Computed values

crystal, functional, remark, "reaction energy E_rxn, non-interacting separate adsorbates [eV]"
"H-transfer step from adsorbed CH3CH2CHC to the Ru(10-15) surface, CH3CH2CHC* → CH3CHCHC* + H*", rev-vdW-DF2, not checked against measurements, -0.60